First-principles data

Compound; Symmetry; Case; Method; Remark; Result
tetragonal Cs₂PtF₄Cl₂; I4/mmm; -; DD-r²SCANH; -; theoretical band gap 5.76 eV
tetragonal AuCu₂GeTe₄; I4̄2m; neutral germanium interstitial, 32-atom simulation cell, with respect to the elemental phases; SG4; doubtful: it includes the strain energy of another functional's geometry; formation energy 0.14 eV